Computed values

Formula & Symmetry & Case & Theory & Remark & Result \\
\hline
4H-SiC & - & defect pair of a carbon vacancy and a phosphorus-on-carbon substitution (V_{C}–P_{C}), 4H polytype, C(h) and C(k) sites, q = 0, S = 1/2, symmetry ~Cs & DD-PBE0 on HSE06 geometries & this charge is never the stable one & total spin-up minus spin-down population of the C atoms 0.32 electrons; total spin-up minus spin-down population of the P atoms 0.01 electrons; total spin-up minus spin-down population of the Si atoms 0.67 electrons \\
diamond cubic Si & Fd-3m & defect pair of a carbon interstitial defect and a carbon interstitial defect (C_{i}–C_{i}), q = -1, S = 1/2, approximate Cs symmetry & PBEsol on HSE06 geometries & - & total spin-up minus spin-down population of the C atoms 0.37 electrons; total spin-up minus spin-down population of the Si atoms 0.63 electrons \\
cubic diamond (C) & - & fluorine substitutional (F_{C}), q = 0, S = 3/2, approximately C_3v symmetry & DD-PBE0 on HSE06 geometries & a state with opposed spins is lower; not HSE06's ground state & total spin-up minus spin-down population of the C atoms 2.80 electrons; total spin-up minus spin-down population of the F atoms 0.20 electrons \\
ordered Hf0.5Zr0.5O2 & Pc & defect pair of an oxygen vacancy and a carbon-on-oxygen substitution (V_{O}–C_{O}), polar orthorhombic phase, Hf and Zr in alternate (001) planes, charge +1, spin 1/2, on the O site with 2 Hf and 2 Zr at a mean 2.19 Å and the O site with 2 Hf and 2 Zr at a mean 2.19 Å, about C1 symmetry & r2SCAN on HSE06 geometries & this charge is never the stable one & total spin-up minus spin-down population of the C atoms 0.68 electrons; total spin-up minus spin-down population of the Hf atoms 0.02 electrons; total spin-up minus spin-down population of the O atoms 0.21 electrons; total spin-up minus spin-down population of the Zr atoms 0.09 electrons \\
MgO & Fm-3m & C on O's site, charge +2, spin 1, about C2v symmetry & DD-PBE0 on HSE06 geometries & this charge is never the stable one & total spin-up minus spin-down population of the C atoms 1.35 electrons; total spin-up minus spin-down population of the Mg atoms 0.22 electrons; total spin-up minus spin-down population of the O atoms 0.43 electrons \\
alpha-quartz SiO2 & P3221 & C on O's site next to interstitial Cu, charge 0, spin 1/2, about C1 symmetry & DD-PBE0 on HSE06 geometries & - & total spin-up minus spin-down population of the C atoms 0.75 electrons; total spin-up minus spin-down population of the Cu atoms 0.10 electrons; total spin-up minus spin-down population of the O atoms 0.10 electrons; total spin-up minus spin-down population of the Si atoms 0.05 electrons \\
beta-Si3N4 & P63/m & C on Si's site, charge +1, spin 1/2, about Cs symmetry & PBEsol on HSE06 geometries & - & total spin-up minus spin-down population of the C atoms 0.00 electrons; total spin-up minus spin-down population of the N atoms 0.97 electrons; total spin-up minus spin-down population of the Si atoms 0.03 electrons \\
monoclinic HfO2 & P21/c & defect pair of a nitrogen-on-oxygen substitution and a carbon-on-oxygen substitution (N_{O}–C_{O}), charge state +2, total spin 1/2, O sites with CN = 3 (avg. O–Hf 2.08 Å) and CN = 3 (avg. 2.08 Å), point group ≈ C1 & r2SCAN on HSE06 geometries & - & total spin-up minus spin-down population of the C atoms 0.41 electrons; total spin-up minus spin-down population of the Hf atoms 0.23 electrons; total spin-up minus spin-down population of the N atoms 0.21 electrons; total spin-up minus spin-down population of the O atoms 0.15 electrons \\